Calculated properties

adsorbate-free CoSi2(111) cut to expose an intact Si-Co-Si sandwich layer, C atom (bonded to O and Co; C-O 1.14 Å, C-Co 1.75 Å) of intact adsorbed Co(CO)3(NO), 0.91 nm⁻² coverage; PBEsol ΔSCF on r2SCAN+rVV10 geometries (remark: not checked against measurements; at best metastable, as a reacted form is lower); core-level C 1s binding-energy shift (relative to C bonded to O and Co in gaseous Co(CO)3(NO), after adding the adsorbate-free surface's work function) -2.11 eV
gaseous GaBr⁺, doublet, cation of: gallium monobromide; ωB97X-D3(BJ); zero-point energy 0.019 eV; harmonic wavenumber 301 cm-1
substitutional F at the Si site 2.6 Å below the Si/Ti-terminated Ti5Si3(0001) surface, off-site relaxation of F; RPBE on rescaled rev-vdW-DF2 geometries (remark: the same calculation in rev-vdW-DF2 missed its lab check on pure metals); substitution energy (F taken from gaseous HF minus ½ H2, Si returned to solid Si) 2.49 eV
gas-phase dissociative ionization e⁻ + MoCpCl2 → MoCl2 + Cp⁺ + 2 e⁻; B2GP-PLYP-D3(BJ)//ωB97X-D3(BJ) (remark: not checked against measurements); thermochemical threshold energy at 0 K 12.15 eV
adsorbed AlH3(N(CH3)3) on W(110); rev-vdW-DF2 (remark: this method missed its lab check on binding energies); harmonic free energy of adsorption at 10 Pa (200 °C) -2.46 eV; harmonic free energy of adsorption at 10 Pa (300 °C) -2.18 eV; harmonic free energy of adsorption at 10 Pa (400 °C) -1.91 eV
α-quartz silicon(IV) oxide in P3_221, As on the O site (As_O), charge +1, atom: As with 2 Si at 2.32 to 2.34 Å and 4 O at 2.64 to 2.96 Å, part of the defect; r2SCAN (remark: the ground state's spin is unsure); Bader charge of As (ground state) -0.41 e
gas-phase dissociative electron attachment e⁻ + SiCpF → SiCp⁻ (rearranged) + F; CCSD(T)//ωB97X-D3(BJ) (remark: not checked against measurements; a ground state's spin is unsure); thermochemical threshold energy at 0 K 5.55 eV
amorphous Ga-Zn oxide (Ga:Zn = 1:5), 13 non-hydroxyl O atoms (those within 4 Å of the defect) at interstitial H (charge -1; as a hydroxyl; nearest metals Zn at 2.2 Å, Ga at 2.3 Å, Zn at 2.5 Å, Zn at 2.6 Å and Zn at 2.7 Å); r2SCAN (remark: not checked against measurements; a learned potential made the glass; metals trap two of the electrons, and in HSE06 such forms are almost never as stable as charge +1; includes a lasting rearrangement of the glass; without the cell's charged background, about 0.2 eV higher per unit of positive charge); mean initial-state O 1s binding-energy shift (relative to the same atoms without the defect) -0.19 eV
dissociation of gaseous In(OH)2 into In(OH) and OH; B2GP-PLYP-D3(BJ)//ωB97X-D3(BJ) (remark: not checked against measurements); bond dissociation energy at 0 K 1.66 eV
InGaZnO4 with an amorphous structure, O atom (bonded to 1 In, 2 Ga and 1 Zn at 1.86 to 2.27 Å), quenched sample no. 6, free of defects; r2SCAN (remark: such values missed their lab check; a learned potential made the glass); quadrupole coupling C_Q of ¹⁷O -2.36 MHz; field-gradient asymmetry η 0.10
CH3CHCH2(a) → CH3CHCH(a) + H(a) on the Rh(111) facet; harmonic transition-state theory on rev-vdW-DF2 (remark: this method missed its lab check on barriers); log10 of the forward rate constant in s⁻¹ (200 °C) 9.7; log10 of the forward rate constant in s⁻¹ (300 °C) 10.3; log10 of the forward rate constant in s⁻¹ (400 °C) 10.7; log10 of the backward rate constant in s⁻¹ (300 °C, per site at unit coverages) 8.1; log10 of the reaction probability per collision from the gas (300 °C) 0.0
gaseous GaMe(OMe)2, name: dimethoxo(methyl)gallium; B2GP-PLYP-D3(BJ)//ωB97X-D3(BJ) (remark: not checked against measurements); vertical ionization energy 9.96 eV; adiabatic ionization energy (the cation is rearranged) 8.53 eV; adiabatic electron affinity 0.24 eV; anion vertical detachment energy 1.38 eV
amorphous In-Ga-Zn oxide (In:Ga:Zn = 2:1:1), In atom (bonded to 5 O; 2.85 Å from the defect) at interstitial H (charge -1; as a hydroxyl; nearest metals Zn at 2.4 Å, Zn at 2.5 Å, In at 2.6 Å, In at 2.8 Å and In at 3.0 Å); r2SCAN (remark: such values missed their lab check, which had only other elements; a learned potential made the glass; metals trap two of the electrons, and in HSE06 such forms are almost never as stable as charge +1); quadrupole coupling C_Q of ¹¹⁵In 117 MHz; field-gradient asymmetry η 0.46
otherwise H-terminated Si(110), band of the Si-H stretch of SiH bonded to three Si (one mode per cell) at the reacting site after the step SiH2Cl2(g) → SiHCl2* + H* (at two bonded surface atoms (bare Ge and bare Ge)), in-plane cell area of 1.3 nm²; r2SCAN+rVV10 (remark: the product may have lower forms); harmonic wavenumber 2168 cm-1; anharmonic wavenumber (Morse estimate) 2090 cm-1; harmonic wavenumber with D in place of H 1559 cm-1
Ga2O3 with an amorphous structure, Ga atom (with a share of the trapped electrons; neighbours O at 1.87, 1.87 and 1.88 Å; nearest metal Ga at 2.36 Å; 4.85 Å from the defect) at an O vacancy holding one H (charge -1; as H on metal; the missing O was bonded to 3 Ga; nearest metals Ga at 1.6 Å, Ga at 1.9 Å, Ga at 2.4 Å, Ga at 3.2 Å and Ga at 3.5 Å); r2SCAN (remark: a learned potential made the glass; metals trap two of the electrons, and in HSE06 such forms are almost never as stable as charge +1); gain of s electrons in the atom's sphere (relative to the same atom without the defect) 0.12
the aqueous cleavage of the Ge-Sn bond of Ge(OH)3-SnH3 (a cluster model of GeSn) by HF2⁻, 3 further explicit waters, etchant at 1 mol/L, associative path; r2SCAN-D4/SMD//B3LYP-D4 (remark: this method missed its lab check); Gibbs energy barrier at 25 °C (largest rise from the reactants or any minimum reached first) 94.9 kJ/mol; log10 of the Eyring rate per bond in s⁻¹ (25 °C, 1 mol/L of etchant) -3.8
wurtzite-type AlN with boron on 25% of the cation sites, segregated to every second (0001) plane, Al36B12N48 cell at zero stress, uniform ferroelectric switching through the h-BN-like structure; LDA; spontaneous polarization (half the charge switched along c) 152.1 μC/cm²
CuAl2 in I4/mcm; r2SCAN (remark: not checked against measurements); bulk ballistic conductance per area at 300 K (along [001]) 1.11 ×10¹⁵ S/m²
step SiH4* + Br* → SiH3* + HBr* on Mo3Si(110) with Si termination; rev-vdW-DF2 (remark: not checked against measurements); reaction energy (each species adsorbed separately) 1.11 eV
cubic gallium monoarsenide, K on the Ga site (K_Ga); DD-RSH-CAM (remark: not converged with the cell's size; spin-orbit coupling matters here, and is left out; a charge may not be stable); transition level above valence band (0/-1) 0.59 eV; transition level below conduction band (0/-1) 0.98 eV
B at the coincidence interface of Rh(111) with TiN(001), one solute atom per 1.00 nm², matched at 16:11 surface cells, rotated by 4.3°, TiN strained by 2.4% and -0.8%; PBEsol (remark: the same calculation in r2SCAN missed its lab check; an idealized interface, with no sites tried inside the TiN); Rice-Wang change in the work of separation per solute atom (negative if embrittling) (solute on the TiN fracture surface) 3.19 eV
gas-phase dissociation Nb(NtBu)(OH)3 → Nb(OH)3 + NtBu; ωB97M-V//ωB97X-D3(BJ) (remark: not checked against measurements; a ground state's spin is unsure); bond dissociation energy at 0 K 5.48 eV
L12 Pd3Sn in Pm-3m, r2SCAN structure; PBEsol; product ρλ of resistivity and mean free path (constant mean free path) 57.7 ×10⁻¹⁶ Ω m²
reaction Ru(tmm)(CO)3* → Ru(CH2C(CH)CH2)(CO)3* + H* on Ru(0001) precovered with 7.5 H per nm², 1.59 nm² cell, tmm: trimethylenemethane; harmonic transition-state theory on optB88-vdW//rev-vdW-DF2 (remark: the same calculation in rev-vdW-DF2 missed its lab check on clean surfaces' barriers; an adsorbed state may be short-lived; may be too fast, as any rise to the separated fragments isn't counted); log10 of the forward rate constant in s⁻¹ (200 °C) 10.8; log10 of the forward rate constant in s⁻¹ (300 °C) 11.2; log10 of the forward rate constant in s⁻¹ (400 °C) 11.6
isolated Cl adatom on an unsupported 1T-ZrS2 monolayer; rev-vdW-DF2 (remark: a carrier spreads over the cell; one charge is never the lowest in HSE06 (negative U); its spin or shape changed in this method; such values missed their lab check); transition level above valence band (+1/0) 0.56 eV; transition level below conduction band (+1/0) 0.58 eV; transition level relative to the vacuum level (+1/0) -6.04 eV; transition level above valence band (0/-1) 0.20 eV; transition level below conduction band (0/-1) 0.94 eV; transition level relative to the vacuum level (0/-1) -6.39 eV
gas-phase reaction SnH2Me2 → SnH2Me + Me; ωB97M(2)//PBE0-D3(BJ); bond dissociation enthalpy at 298 K 295.4 kJ/mol
amorphous In-Ga-Zn-O (In:Ga:Zn = 4:2:3), Ga atom (bonded to 4 O; 3.19 Å from the defect) at interstitial H (charge -1; as H on metal; nearest metals Zn at 1.7 Å, Zn at 1.8 Å, In at 2.4 Å, In at 3.2 Å and Ga at 3.2 Å); HSE06 on r2SCAN geometries (remark: such values missed their lab check; a learned potential made the glass; usually not the lowest form at this charge; includes a lasting rearrangement of the glass); quadrupole coupling C_Q of ⁷¹Ga -12.7 MHz
V3B4 in Immm; HSE06 (remark: not checked against measurements); Fermi surface area summed over both spins 31.0 Å⁻²; mean Fermi velocity 5.79 ×10⁵ m/s; density of states at the Fermi level 0.295 states/(eV atom)
second intermediate in the aqueous cleavage of the Si-Si bond of SiF2-Si on an edge of a ten-atom cage cut from silicon and capped with H, as on a (100) face (a cluster model of silicon) by F⁻, 3 further explicit waters, etchant at 1 mol/L, associative path; at this point: with the bond broken and a new group on the center; ωB97M-V/SMD//B3LYP-D4; intrinsic atomic orbital charge on the central Si 1.68 e; intrinsic atomic orbital charge on the leaving Si -0.38 e; Si-O Wiberg bond order (new bond) 0.42
surface reaction Ta(NH)F5* → TaF5* + NH* on the N termination of ε-phase TaN(10-11); optB88-vdW//rev-vdW-DF2 (remark: the same calculation in rev-vdW-DF2 missed its lab check; the barrier may be far too high, as the path may not begin at the reactant's lowest pose); activation barrier from the adsorbed reactant 0.67 eV
gaseous BMe(NMe2)⁻, singlet, anion of: (dimethylamido)(methyl)boron; ωB97X-D3(BJ) (remark: more diffuse functions might bind the anion more; the ion is at best metastable); Hirshfeld charge on the B atom -0.41 e; Hirshfeld charge on the methyl ligand -0.28 e; Hirshfeld charge on the dimethylamido ligand -0.31 e
gas-phase negative ion formation via e⁻ + OsOF3 → OsOF2 + F⁻; B2GP-PLYP-D3(BJ)//ωB97X-D3(BJ) (remark: not checked against measurements); thermochemical threshold energy at 0 K 0.15 eV